DFT results

ordered Mg0.25Cd0.75O in Pm-3m by r²SCAN+D4 (remark: doubtful: it includes the strain energy of another functional's geometry) → ΔH_mix relative to CdO (Fm-3m) and MgO (Fm-3m) 108.7 meV atom⁻¹